Computed values

r2SCAN meta-GGA gives Y3Mg2RhIr2Zn [Amm2] a width of hyperbolic range of 0.00 eV and a mean interband ε2 from 800 to 2500 nm of 38.

r2SCAN meta-GGA predicts that BaAu4In2Bi [R-3m] has a volume of 25.4 Å³/atom.

r2SCAN+rVV10 predicts that BaMgGeSe4 [P2_1/m] has a volume of 27.5 Å³/atom.

r2SCAN meta-GGA predicts that ordered W0.3125Mo0.6875 [Pm] has a plasma frequency of 6.97 eV, a rms Fermi velocity of 7.82 ×10⁵ m/s, a resistivity times mean free path of 8.95 ×10⁻¹⁶ Ω m², a lowest plasma frequency of 6.94 eV, a highest plasma frequency of 6.99 eV and a resistivity times mean free path along best axis of 8.86 ×10⁻¹⁶ Ω m².

r2SCAN+rVV10 gives C2H5LiO2 [Pbca] an elastic constant (C11) of 43.2 GPa, an elastic constant (C12) of 19.6 GPa, an elastic constant (C13) of 11.5 GPa, an elastic constant (C22) of 30.8 GPa, an elastic constant (C23) of 10.8 GPa and an elastic constant (C33) of 27.1 GPa.

r2SCAN meta-GGA gives Cu2Si [P-62m] a unscreened plasma energy of free electrons of 5.06 eV, a least unscreened plasma energy over polarisations of 4.91 eV, a plasmonic quality −ε1/ε2 at 633 nm of 0.18, a sunlight absorbed by an opaque piece of 32 %, a daylight through a 10 nm film of 19 % and a mean interband ε2 from 800 to 2500 nm of 56.

r2SCAN meta-GGA gives Sc4CuAuC2 [P-6m2] a states at the Fermi level of 0.53 per eV per atom.

r2SCAN meta-GGA gives SrScGe [P4/nmm] a colour CIELAB (L*) of 72, a colour CIELAB (a*) of 0.00, a colour CIELAB (b*) of 4 and a colour CIELAB (C*) of 4.